Al1 Ba2 O6 Ta1 in Pmmm, #47, lattice parameters set to Pb2AlTaO6 values / HISS / theoretical band gap 3.07 eV